Calculated properties

DFT (r2SCAN) run on Li3Nd3Te2O12 (space group Ia-3d) (remark: may include the filling of a band) finished: Li extraction potential at the weakest-binding occupied site = 5.88 V, E_b of the most loosely bound Li atom = 5.88 eV